Calculated properties

2H-MoS$_2$ (space group P63/mmc) with P replacing 1.56% of the S atoms (5.8×10²⁰ cm⁻³), periodically doped bulk layered solid, neutral dopants, cell held at the pristine r2SCAN+rVV10 size and shape, no spin-orbit interaction; LAK on r2SCAN+rVV10 geometries (remark: not checked against measurements); band velocity relative to the undoped band's (corrected for the array's band folding, at the Fermi surface) 0.95; spectral weight kept by the unfolded band (at the Fermi surface) 81 %; share of the band on P (at the Fermi surface) 5.1 %; share of the band on the replaced atom before doping (at the Fermi surface) 0.5 %
As1 Ga1, Rh dopant on a Ga site, net spin moment: 0 μB for charge +2, 1 μB for charge +1; r²SCAN (remark: one charge would lose its carrier to a band; such values missed their lab check); relaxation energy (charge +2, from the geometry of charge +1) 0.12 eV; Huang Rhys factor (charge +2, from the geometry of charge +1) 8.6; effective phonon energy (charge +2, along the +2/+1 configuration coordinate) 12 meV; relaxation energy (charge +1, from the geometry of charge +2) 0.13 eV; Huang Rhys factor (charge +1, from the geometry of charge +2) 9.0; effective phonon energy (charge +1, along the +2/+1 configuration coordinate) 13 meV